Simulation summary

As measured, Te (P3121) has a bulk modulus of 23 GPa (298 K, isothermal). With r²SCAN+rVV10, we obtain for trigonal Te a compression modulus of 25 GPa.
As measured, BaBiO3 (C2/m) has a bulk modulus of 157 GPa (high-pressure X-ray diffraction). Calculations on monoclinic BaBiO3 (space group C2/m, No. 12) with r2SCAN yield a compression modulus of 119 GPa.
With r²SCAN+rVV10, we obtain for SnGeSe2 (space group Pmc21) a compression modulus of 30 GPa.
Calculations on Li6Ni3Fe5CrO15 (space group C2/c, No. 15) with r²SCAN+U yield a compression modulus of 159 GPa.
With r2SCAN, we obtain for molybdenum chromium aluminum germanide (Mo2CrAl3Ge3) (space group Fdd2, No. 43) a compression modulus of 149 GPa.
With r2SCAN, we obtain for the Zr-Co compound Zr3Co (space group Cmcm, No. 63) a compression modulus of 99 GPa.
Calculations on manganese aluminum nitride (MnAl4N5) (space group I-4, No. 82) with r2SCAN yield a compression modulus of 196 GPa.
With r²SCAN+U, we obtain for beryllium molybdenum oxide (BeMo2O4) (space group Ima2, No. 46) a compression modulus of 184 GPa.
With r2SCAN, we obtain for calcium scandium sulfide (CaSc2S4) (space group Pnma, No. 62) a compression modulus of 77 GPa.
Measurements on Fe2O3 (R-3c) find a bulk modulus of 228 GPa (haematite, 298 K, K' fixed at 4.0). With r²SCAN+U+rVV10, we obtain for α-Fe2O3 (space group R-3c, No. 167) a compression modulus of 220 GPa.
With r2SCAN, we obtain for the Ta-Ru compound Ta2Ru3 (space group P-1, No. 2) a compression modulus of 273 GPa.
Calculations on Li5AsO (space group Pnma, No. 62) with r²SCAN+rVV10 yield a compression modulus of 46 GPa.
With r2SCAN, we obtain for the Ta-Au compound TaAu2 (space group P6/mmm, No. 191) a compression modulus of 209 GPa.
Calculations on the Pt-Cu-Ga compound Pt2CuGa (space group I4/mmm, No. 139) with r2SCAN yield a compression modulus of 214 GPa.
Calculations on Sr4AlTaO8 (space group Cmmm) with r2SCAN yield a compression modulus of 138 GPa.
Calculations on Pd3S4 (space group Fd-3m) with r2SCAN yield a compression modulus of 114 GPa.